Q: What does HSE06 give for the Os<sub>Hf</sub> defect in monoclinic HfO<sub>2</sub> (P2<sub>1</sub>/c, no. 14) (charge +1, spin 3/2, about C1 symmetry, nucleus: O with 1 Os at 1.94 Å and 2 Hf at 2.11 Å, 1.94 Å from the atom with the most spin)?
A: The isotropic ¹⁷O hyperfine coupling a is -3.49 MHz, the axial ¹⁷O hyperfine coupling b (A∥ = a + 2b) is -4.18 MHz, the quadrupole coupling eQVzz/h of ¹⁷O is -4.28 MHz, the field-gradient asymmetry η is 0.43, the net spin on the atom (in its Voronoi cell) is 0.108 electrons and the net s spin on the atom (in its PAW sphere) is 0.002 electrons.

Task: estimate the PBEsol on HSE06 geometries result for the C<sub>O</sub>-Zn<sub>Al</sub> complex in α-Al<sub>2</sub>O<sub>3</sub> (R-3c, no. 167) (charge +2, spin 1/2, about C1 symmetry, nucleus: O with 4 Al at 1.83 to 1.98 Å, 2.53 Å from the atom with the most spin).
Answer: isotropic ¹⁷O hyperfine coupling a -11.7 MHz, axial ¹⁷O hyperfine coupling b (A∥ = a + 2b) -7.00 MHz, quadrupole coupling eQVzz/h of ¹⁷O 2.55 MHz and net spin on the atom (in its Voronoi cell) 0.042 electrons

Q: What does HSE06 give for the Si<sub>Zr</sub>-H<sub>i</sub> complex in monoclinic ZrO<sub>2</sub> (P2<sub>1</sub>/c, no. 14) (charge 0, spin 1/2, about C1 symmetry, nucleus: O with 3 Zr at 2.10 to 2.20 Å, 2.63 Å from the atom with the most spin) (remark: this charge is never the stable one)?
A: The isotropic ¹⁷O hyperfine coupling a is -21.2 MHz, the axial ¹⁷O hyperfine coupling b (A∥ = a + 2b) is -4.21 MHz, the quadrupole coupling eQVzz/h of ¹⁷O is 0.92 MHz, the field-gradient asymmetry η is 0.69, the net spin on the atom (in its Voronoi cell) is 0.035 electrons and the net s spin on the atom (in its PAW sphere) is 0.002 electrons.